{"formula": "MoCrCN", "sg": "P3m1, #156", "xc": "MACE-MPA-0 (machine-learned potential)", "formation energy [eV/atom]": -0.21}
{"formula": "As", "case": "Se substituting for As in a sheet, under +2% of biaxial strain in its plane, 1 in 32", "xc": "MACE-MPA-0 (machine-learned potential)", "substitutional energy [eV]": 0.12}
{"formula": "wurtzite beryllium oxide", "sg": "P6₃mc, #186", "case": "(101̄0) face, film 14.0 angstroms in thickness", "xc": "PBEsol", "surface energy per unit area [J/m^2]": 1.52}
{"formula": "ordered Sn₀.₅Ge₂.₅N₄", "sg": "Pm, #6", "case": "Va_Ge⁰ defect (site 1 of 5), 28-atom supercell", "xc": "LDA", "net magnetic moment of the simulation cell (spin only) [μB]": 3.999, "max. atomic spin moment m_s [μB]": 0.642}